PbGaSbO6 (P-31c) by DFT-HSE06 -> calculated VBM–CBM gap 1.5 eV
tetragonal La5PtAg4 (P4/mmm) by DFT-r2SCAN -> calculated VBM–CBM gap 0.0 eV
tetragonal BaCuSb (I4_1md) by r2SCAN+rVV10 -> calculated VBM–CBM gap 0.4 eV
BiGaO3 (Pnma) by DFT-HSE06 -> calculated VBM–CBM gap 4.0 eV
BaGa2TeO6 (C2/c) by DFT-r2SCAN -> calculated VBM–CBM gap 3.5 eV
monoclinic NiSbTe3 (C2/m) by r2SCAN+rVV10 -> calculated VBM–CBM gap 0.0 eV
super-Cmcm InSb by DFT-HSE06 -> calculated VBM–CBM gap 0.0 eV [experiment: InSb (zincblende, F-43m): band gap 0.18 eV (298 K)]
orthorhombic K2FeC4O4 (Fddd) by DFT-HSE06 -> calculated VBM–CBM gap 4.6 eV
tetragonal Ti5FeRu4 (P4/mmm) by DFT-r2SCAN -> calculated VBM–CBM gap 0.0 eV
cubic SnSiF6 (Fm-3m) by DFT-HSE06 -> calculated VBM–CBM gap 6.1 eV
triclinic LiPb2NiO6 (P1) by DFT-HSE06 -> calculated VBM–CBM gap 1.4 eV
CeY3N4 (Cmmm) by DFT-HSE06 -> calculated VBM–CBM gap 0.0 eV
monoclinic RbTl3In2Br6 (C2/m) by DFT-HSE06 -> calculated VBM–CBM gap 2.6 eV
V5Ru (Cmmm) by DFT-r2SCAN -> calculated VBM–CBM gap 0.0 eV
triclinic Li2TiV2O6 (P-1) by DFT-HSE06 -> calculated VBM–CBM gap 2.5 eV
monoclinic LiHgO (C2/m) by DFT-HSE06 -> calculated VBM–CBM gap 2.3 eV
CsTlPaBr6 (P-31c) by DFT-HSE06 -> calculated VBM–CBM gap 3.2 eV
GaAl2 (Pnma) by DFT-r2SCAN -> calculated VBM–CBM gap 0.0 eV
tetragonal LaMg8Ir4 (I4/mmm) by DFT-r2SCAN -> calculated VBM–CBM gap 0.0 eV
tetragonal LaGa2Bi (P4/mmm) by r2SCAN+rVV10 -> calculated VBM–CBM gap 0.0 eV
Rb2MoO2S2 (C2/c) by DFT-HSE06 -> calculated VBM–CBM gap 2.9 eV
monoclinic BaZnSn2S6 (C2/c) by r2SCAN+rVV10 -> calculated VBM–CBM gap 1.7 eV
monoclinic C6H10O6 (C2) by DFT-HSE06 -> calculated VBM–CBM gap 6.1 eV
triclinic C18H13BrS (P-1) by DFT-HSE06 -> calculated VBM–CBM gap 3.4 eV